The etch step *OH + *OH → *O + H2O(g) (H2O forming from OH and a neighbouring OH; once the site has reacted with 2 HCl) on bare monoclinic ZrO2(001) (1.07 nm² cell) was studied in r2SCAN+rVV10 (remark: the surface is metastable, as it has a lower form), where its O-H distance at the transition state (a bond that the reaction forms) equals 1.13 Å, its scissile O–H bond length in the transition structure equals 1.32 angstrom, its transition-state O-Zr bond length, shorter of the two bonds broken equals 2.22 angstrom, its transition-state O-Zr bond length, longer of the two bonds broken equals 3.70 angstrom and its TS imag. freq. (lower limit) equals 324 1/cm.